Mg2CdZnSe4 (R3m); MS0; volume: 26.1 A^3/atom